DFT results

Within DFT (r2SCAN), La2WO6 in P212121, orthorhombic (+2% uniaxial strain along [010], other dimensions held) is found to have a computed band gap of 3.7 eV.
When GeO2 (rutile, P42/mnm) is measured, the band gap is 4.68 eV. Within DFT (r2SCAN), GeO2 in P63/mmc, hexagonal is found to have a computed band gap of 3.6 eV.